At the r2SCAN level, Si3Ge (P-4m2) with In on 1.04% of the Si sites (3.8×10²⁰ cm⁻³) (ordered alloy, periodic array of neutral dopants, site beside 2 Si and 2 Ge, at the undoped r2SCAN lattice, site symmetry mm2) (remark: not checked against measurements; another form is close in energy, and other methods may prefer it) shows a mean radius R_1 of the first coordination shell of In of 2.534 angstrom, a distance from In to its closest neighboring atom of 2.514 angstrom, a max. In NN distance of 2.553 angstrom, a deviation of the indium position from the ideal site of 0.03 angstrom, an average first-shell distance around the replaced atom in the undoped lattice of 2.379 angstrom and a mean linear strain ε_lin if the fixed-cell constraint were released of 0.151 %. According to LAK on r2SCAN geometries, a Ga atom (bonded to 5 O; 3.73 Å from the defect) at an O vacancy (charge 0; the missing O was bonded to 1 Ga and 3 Zn; nearest metals Zn at 1.7 Å, Ga at 1.8 Å, Zn at 2.2 Å, Zn at 3.3 Å and Zn at 3.5 Å) in a-InGaZnO4 at a low density of 5.53 g/cm³ (remark: such values missed their lab check; a learned potential made the glass) has a quadrupole interaction constant C_Q of the ⁷¹Ga nucleus of -10.6 MHz.